Compound; Symmetry; Functional; Result
PtSn2S5Se; P3m1; r2SCAN+D3(BJ); "elastic stiffness coefficient c13 15.92 GPa; elastic stiffness coefficient c33 27.48 GPa; elastic stiffness coefficient c44 10.84 GPa; VRH Poisson's ratio 0.242"
VMo2S5Se; P3m1, no. 156; rVV10; "elastic stiffness coefficient c13 16.48 GPa; elastic stiffness coefficient c33 50.48 GPa; elastic stiffness coefficient c44 14.11 GPa; maximum local spin moment 0.763 μB; VRH Poisson's ratio 0.247"
IrCu2Zn; I4/mmm, no. 139; PBEsol; "elastic stiffness coefficient c13 182.3 GPa; elastic stiffness coefficient c33 224.5 GPa; elastic stiffness coefficient c44 86.70 GPa; intraband plasma frequency ω_p (isotropic average) 4.894 eV; bare in-plane plasma frequency ω_p,ab 4.928 eV; ħω_p,c 4.825 eV"